First-principles data

We ran PBE+D3 on an atomically thin sheet of In3Sb3Se4S2Te3 (remark: doubtful: it includes the strain energy of another functional's geometry) and found that its mixing energy relative to isostructural InSbSe2Te and InSbS2Te sheets is 2.006 meV per atom.